| formula | symmetry | theory | remark | ΔE$_{mix}$ vs. Pm-3m GaBi$_{3}$ and Pm-3m GaMg$_{3}$ [meV atom⁻¹] |
|---|---|---|---|---|
| GaMgBi$_{2}$ | P4/mmm, tetragonal | BEEF-vdW | doubtful: the cell and its end members may not have kept one structure | -31.36 |